Computed values

HISS predicts that tetragonal LaTiIr2Ga intermetallic [I-4m2, No. 119] has a minimum optical phonon frequency ω_min at the Γ point (imaginary modes negative) of 85.72 1/cm.
MACE-MPA-0 (machine-learned potential) predicts that orthorhombic VSiC2 [Pmn2_1, No. 31] has an isotropic shear modulus μ (Hill approximation) of 65.58 GPa, an aggregate Young's modulus Y (VRH) of 173.8 GPa, a Poisson's ratio (Voigt–Reuss–Hill average) of 0.325, a longitudinal sound speed in the polycrystalline material of 8.069 km/s, a shear sound speed (polycrystalline) of 4.106 km/s and a Debye temperature from elastic constants of 616.0 K.
HSE06 hybrid DFT predicts that tetragonal LaYIr2B2N2 [P4mm, No. 99] (remark: doubtful: it includes the strain energy of another functional's geometry) has a formation enthalpy of -1.22 eV per atom.
HSE06 hybrid DFT predicts that triclinic K2In2Si3GeO12 [P1, No. 1] has a V/N of 12.7 Å3/atom.
DFT-LDA gives orthorhombic manganese silicide (Mn5Si) [Cmmm, No. 65] a total magnetic moment per atom of 0.50 μB/atom.
HSE06 hybrid DFT predicts that CaPbScIn [F-43m] has a computed band gap of 0.00 eV.
r2SCAN meta-GGA predicts that trigonal YBiO2S [P3m1, No. 156] has a formation enthalpy of -2.28 eV per atom.
PET-MAD-S 1.6 (machine-learned potential) predicts that orthorhombic cesium copper fluoride (CsCu2F3) [Immm, No. 71] (remark: doubtful: it relaxed to a cell whose proportions differ from the given one's by over 8%) has a formation enthalpy of -1.65 eV per atom.
r2SCAN meta-GGA gives cubic gallium aluminum nitride (Ga3AlN4) [P-43m, No. 215] (biaxial ε∥ = +2.4%, (001) plane) an E(ε) − E(0) of 10.54 meV/atom and a mean in-plane normal stress in the tension-positive convention of 6.049 GPa.
DFT (PBEsol) gives tetragonal TiPd2 intermetallic [I4/mmm, No. 139] (under uniaxial strain of +1% in the [100] direction) (remark: doubtful) an E(ε) − E(0) of -2.099 meV/atom.
DFT (PBEsol) predicts that orthorhombic Ge8SSe6Te [Cmmm, No. 65] has a formation enthalpy of -0.22 eV per atom.
In the lab, unstrained VRu (CsCl type, Pm-3m) shows a band gap of 0 eV (a metal, no gap). GW (G0W0 from PBE) gives CsCl-type VRu (biaxial ε∥ = +2%, (110) plane) a computed band gap of 0.00 eV.